DFT-r2SCAN predicts that La2GaAl (Amm2) has a total magnetic moment per atom of 0.09 Bohr magnetons per atom.